Simulation summary

[HSEsol] Na2In2Sb7As (P21/m): formation energy from the elements = -0.2 eV/atom
[r2SCAN meta-GGA] cubic MnPd₇ (Fm3̄m, no. 225): formation energy from the elements = -0.2 eV/atom